When the recoil ejection of P from the surface of pristine (110) facet of InP (1.47 nm² slab at 0 K, P launched along the outward normal from 0.01 Å below the top atom, 3 bonds to substrate In) is calculated with r2SCAN molecular dynamics (remark: not checked against measurements), the outward E_kin of P after escape (estimate for 6.791 eV recoil) is 0.51 eV and the outward E_kin of P after escape (estimate for 7.885 eV recoil) is 1.89 eV.